rev-vdW-DF2 predicts that Ru(cyclo[CH2CHCHCHCHCH])(CO)3 adsorbed on Ru(0001) precovered with 10.1 O per nm² (1.59 nm² of surface per periodic cell) has a shortest bond from adsorbate Ru to surface Ru of 2.70 Å, a shortest bond from adsorbate C to surface Ru of 1.97 Å, a longest C-C bond length within the adsorbate of 1.47 Å, a longest Ru-C bond length within the adsorbate of 2.51 Å, a Ru-H bond length within the adsorbate of 1.81 Å and a C-H bond length within the adsorbate of 1.30 Å.